compound & space group & method & result \\
\hline
Zr3Cr2Ga6 & Pmmn & DFT-PBE & calculated E_g sampled on the k-grid (possibly larger than the full-zone gap, set to 0 when less than 0.1 eV) 0.00 eV \\
orthorhombic Al₄P₃As & Amm2 & DFT-PBE & calculated direct gap E_g,dir 1.469 eV \\